First-principles data

We ran HSE on intermetallic AuCu (No. 221) and found that its density of states N(E) averaged over approximately E_F ± 0.2 eV is 0.236 states/eV per atom and its average Fermi velocity is 15.20 10⁵ m/s.
When B2 ruthenium monosilicide (+1.12% shear strain between [110] and [001]) is calculated with SCAN, the density of states N(E) averaged over approximately E_F ± 0.2 eV is 0.095 states/eV per atom, the strain energy is 1.007 meV atom⁻¹ and the shear stress τ is 1.202 GPa.
We ran rev-vdW-DF2 on intermetallic TiNbMoGa (No. 99) and found that its density of states N(E) averaged over approximately E_F ± 0.2 eV is 0.447 states/eV per atom and its average Fermi velocity is 3.305 10⁵ m/s.
We ran WC on ZnNi2Ga (P4/mmm) and found that its density of states N(E) averaged over approximately E_F ± 0.2 eV is 0.544 states/eV per atom and its average Fermi velocity is 5.149 10⁵ m/s.
When intermetallic NbMo5 (No. 123) is calculated with BLYP, the density of states N(E) averaged over approximately E_F ± 0.2 eV is 0.633 states/eV per atom.
We ran GGA-PBEsol on epsilon-InAu3 (+0.75% biaxial strain in the (001) plane) and found that its density of states N(E) averaged over approximately E_F ± 0.2 eV is 0.316 states/eV per atom and its half-trace of the in-plane stress tensor (compression negative) is 1.058 GPa.
We ran r²SCAN on Sc4AsS4 (I4/m) and found that its density of states N(E) averaged over approximately E_F ± 0.2 eV is 0.288 states/eV per atom.
We ran r²SCAN+rVV10 on intermetallic AgZn2Ga (No. 160) (+3.38% shear strain between [1-100] and [11-20]) and found that its density of states N(E) averaged over approximately E_F ± 0.2 eV is 0.263 states/eV per atom and its average Fermi velocity is 10.34 10⁵ m/s.
We ran r²SCAN on RbCO3 (No. 167) (-3.6% biaxial strain in the (11-20) plane, other dimensions held) (remark: doubtful: the average over energy may be far from the value at the Fermi level itself, and can even change the other way) and found that its density of states N(E) averaged over approximately E_F ± 0.2 eV is 1.092 states/eV per atom.
We ran LDA on VSn (I4/mmm) and found that its density of states N(E) averaged over approximately E_F ± 0.2 eV is 0.720 states/eV per atom and its average Fermi velocity is 3.160 10⁵ m/s.
When SrMgSb (strontium magnesium antimonide) (No. 139) (on the lattice of CaMgSb) is calculated with HSE, the density of states N(E) averaged over approximately E_F ± 0.2 eV is 0.182 states/eV per atom.
We ran vdW-DF-C09 on HfRuNiSi2 (hafnium ruthenium nickel silicide) (No. 119) and found that its density of states N(E) averaged over approximately E_F ± 0.2 eV is 0.455 states/eV per atom.
We ran r²SCAN+rVV10 on intermetallic BaIrNiZn (No. 160) and found that its density of states N(E) averaged over approximately E_F ± 0.2 eV is 0.526 states/eV per atom and its average Fermi velocity is 3.910 10⁵ m/s.
We ran LDA on MoTiSi3C5 (No. 156) and found that its density of states N(E) averaged over approximately E_F ± 0.2 eV is 0.333 states/eV per atom.
When NbRuCu2 (P4/mmm) (on the lattice of NbRuIr2) is calculated with HISS+SOC, the density of states N(E) averaged over approximately E_F ± 0.2 eV is 0.437 states/eV per atom and the average Fermi velocity is 4.979 10⁵ m/s.
We ran HSE on B20 AlPt and found that its density of states N(E) averaged over approximately E_F ± 0.2 eV is 0.161 states/eV per atom.
When ordered In0.5Al0.5S (No. 140) is calculated with LDA, the density of states N(E) averaged over approximately E_F ± 0.2 eV is 0.071 states/eV per atom.
When CaLaZr2O6 (calcium lanthanum zirconium oxide) (No. 155) is calculated with HSE12s+SOC, the density of states N(E) averaged over approximately E_F ± 0.2 eV is 0.309 states/eV per atom.
We ran HSE on Ru2CuAl (P4mm) (on the lattice of Ag2CuAl) and found that its density of states N(E) averaged over approximately E_F ± 0.2 eV is 0.433 states/eV per atom and its average Fermi velocity is 2.476 10⁵ m/s.
We ran N12 on intermetallic PdPtAgZn (No. 139) and found that its density of states N(E) averaged over approximately E_F ± 0.2 eV is 0.310 states/eV per atom.
We ran BEEF-vdW on BaMg2Ge2 (barium magnesium germanide) (No. 139) (on the lattice of BaMg2Au2) and found that its density of states N(E) averaged over approximately E_F ± 0.2 eV is 0.583 states/eV per atom.
When intermetallic FeRh3Al2 (No. 123) (-1.5% uniaxial strain along [100]) is calculated with HSE, the density of states N(E) averaged over approximately E_F ± 0.2 eV is 0.197 states/eV per atom, the near-E_F spin polarization is -17.10 %, the maximum local spin moment is 3.673 μB, the strain energy is -1.875 meV atom⁻¹ and the axial stress under uniaxial loading (tensile positive) is -3.027 GPa.
When intermetallic HfTaNb (No. 74) is calculated with HSE, the density of states N(E) averaged over approximately E_F ± 0.2 eV is 1.442 states/eV per atom.
We ran GGA-PBEsol on CdO (cadmium oxide) (No. 225) and found that its density of states N(E) averaged over approximately E_F ± 0.2 eV is 0.249 states/eV per atom and its average Fermi velocity is 2.298 10⁵ m/s.